First-principles data

## P<sub>4</sub>Se<sub>3</sub>Y<sub>8</sub> (C2/m)
v2-sregTM results
DOS within ~0.4 eV of E<sub>F</sub>: 0.366 states/eV per atom

## N<sub>2</sub>SiSnTi<sub>4</sub> (P-6m2)
DFT-PBEsol results
DOS within ~0.4 eV of E<sub>F</sub>: 0.563 states/eV per atom

## GaMgNiRu (F-43m), neutral Mg-on-Ga antisite, 32-atom simulation cell
OFR2 results
DOS within ~0.4 eV of E<sub>F</sub>: 0.490 states/eV per atom

## Bi2Te3-type indium(III) telluride, Ti on the In site, 1 of 14 replaced
r²SCAN+D3(BJ) results
DOS within ~0.4 eV of E<sub>F</sub>: 0.270 states/eV per atom

## B<sub>4</sub>NiY (I4/mmm), C on the B site (3-fold site), 1 of 16 replaced
DFT-PBEsol results
DOS within ~0.4 eV of E<sub>F</sub>: 0.276 states/eV per atom

## NbW6Mo (P4/mmm), neutral Mo vacancy, 32-atom cell
vdW-DF-cx results
DOS within ~0.4 eV of E<sub>F</sub>: 0.519 states/eV per atom

## CuHf<sub>3</sub>Zn<sub>8</sub> (Cm), neutral N in an interstitial position, 36-atom simulation cell
HSE12s results
DOS within ~0.4 eV of E<sub>F</sub>: 0.423 states/eV per atom

## 6R-tantalum diselenide, Ba on the Ta site (site 2 of 2), 1 of 8 replaced
r²SCAN+D3(BJ) results
DOS within ~0.4 eV of E<sub>F</sub>: 0.462 states/eV per atom